Simulation summary

| Crystal | Space group | Method | Photodiode saturation current density [A/cm²] |
|---|---|---|---|
| Co2Sn3Te3 | R-3 | a photodiode's simulation (drift-diffusion, with HSE06's gap and AMSET on r2SCAN's bands) | 7081.3 |